DFT results

[PBEsol] orthorhombic PtPu₂ in Pnma, no. 62: magnetic moment = 3.86 μB/atom
[PBEsol] VHf₂S₄Te₂, neutral missing sulfur atom (next to 1 Hf and 2 V) in a sheet, 27-atom host supercell, chemical potentials taken from the elemental phases (remark: doubtful): formation energy = 1.93 eV